First-principles data

2H-YCuO$_2$, -4.5% biaxial strain in the (0001) plane by HSE06 → lattice strain Δd/d$_0$ of the (0001) planes 2.785 %
K$_3$AlF$_6$ [I4/m, no. 87] by PBEsol+D3(BJ) → V/N 14.8 Å³ per atom
Au$_3$NO$_3$Se [R3c, no. 161] by vdW-DF-cx → calculated E$_{gap}$ 0.31 eV
Co3CuAl4 [Pmmm] by MS-PBEl → density of states within about 0.2 eV of the Fermi energy 0.283 states/eV per atom, electron spin polarization in an energy window around E$_F$ 16.11 %, largest single-site spin moment (m$_{max}$) 0.914 Bohr magnetons